| Crystal | Symmetry | System | Functional | Remark | Result | observed |
|---|---|---|---|---|---|---|
| α-SrSiO3 | C2/c | gap: HSE06, wavelength: 589, thickness: 500 | r2SCAN with independent particles and HSE06's gap, where absorption reaches 1 per μm | by direct transitions alone, 0.69 eV above the indirect gap | optical absorption edge taken at α = 1 μm⁻¹ 7.10 eV | - |
| gadolinium aluminum oxide (Gd$_3$AlO$_6$) | Cmc2$_1$, no. 36 | - | r2SCAN, for one domain at 0 K | - | absolute value of the piezoelectric charge constant d$_{33}$ along the c axis 1.3 pC/N | - |
| parkerite-type Rh$_3$Bi$_2$S$_2$ | - | (001) face | r2SCAN+rVV10 | - | electron work function 4.60 eV | - |
| CdAl4Sb4S | R3m | - | G0W0 with the Wannier-Mott model (from r2SCAN) | with the binding by the Wannier-Mott model | calculated optical gap E$_{opt}$ from G_0W_0 plus the Bethe-Salpeter equation 1.54 eV; energy of the lowest-lying direct excitonic state at the G₀W₀+BSE level 1.54 eV | - |
| ferroelectric LiNbO$_3$ | R3c, no. 161 | - | HSE06, on the structure from r2SCAN | - | optical dielectric constant ε$_∞$ calculated with HSE06 4.57 | electronic permittivity 4.5 (single crystal, at 1060 nm, square of refractive index at 1.06 um) |
| berndtite (SnS$_2$) | P$\bar{3}$m1, no. 164 | - | PBEsol, with HSE06's band energies | - | share of electron resistivity from LA and TA phonon scattering (nearest 5%) 15 %; electron momentum relaxation time 14 fs; electron mobility along the highest-mobility axis (full matrix elements) 63 cm2/V·s; thermopower magnitude at an electron density of 10¹⁸ cm⁻³ from the same model 510 μV/K; DOS effective mass m*$_d$ of electrons with HSE06 band energies 1.76 m_e; in-plane electron mobility (ab plane) 63 cm2/V·s | - |
| V-Mn-Ga compound VMnGa$_5$ | Cmmm, no. 65 | (100) face | r²SCAN | - | surface formation energy 1.17 J m-2 | - |
| hafnium silicide (HfSi$_2$) | P6$_2$22, no. 180 | - | isotropic Eliashberg theory in r2SCAN | - | T$_c$ obtained from the isotropic Eliashberg equations with the r²SCAN functional 0.8 K | - |
| triclinic RuP$_4$ | - | - | r2SCAN+rVV10 | - | magnetization M 0.00 μB per atom | - |
| Nb-Mn-Fe compound Nb$_2$MnFe$_3$ | P6$_3$/mmc, no. 194 | - | r2SCAN+DMFT at 600 K with a fixed double counting | - | relative change in resistivity for a tenfold reduction in the assumed scattering rate 39 %; electronic thermal conductivity κ$_e$ in the paramagnetic state at 600 K from DMFT 18.9 W/(m K) | - |
| barium zirconium oxide (Ba$_4$ZrO$_6$) | R$\bar{3}$c, no. 167 | - | r²SCAN | - | cell volume per atom 18.4 Å³/atom | - |
| Zn3ScAlO6 | R3m | - | r²SCAN | - | theoretical density 4.92 g cm⁻³; decomposition energy ΔE$_d$ (compound minus competing phases) 38 meV atom⁻¹; atomisation energy per atom 5.13 eV/atom | - |